Computed values

| Crystal | Symmetry | System | Theory | Bond distance r_Ga–Sb (bond with the largest elongation, ε_tensile = 0%) [angstrom] | Bond distance r_Ga–Sb (bond with the largest elongation, ε_tensile = 1%) [angstrom] | Bond distance r_Ga–Sb (bond with the largest elongation, ε_tensile = 2.5%) [angstrom] | Bond distance r_Ga–Sb (bond with the largest elongation, ε_tensile = 5%) [angstrom] | Bond distance r_Ga–Sb (bond with the largest elongation, ε_tensile = 7.5%) [angstrom] | Bond distance r_Ga–Sb (bond with the largest elongation, ε_tensile = 10%) [angstrom] |
|---|---|---|---|---|---|---|---|---|---|
| gallium(III) antimonide | F-43m | under uniaxial tension along [221], all other stress components relaxed | r2SCAN | 2.657 | 2.670 | 2.692 | 2.731 | 2.773 | 2.817 |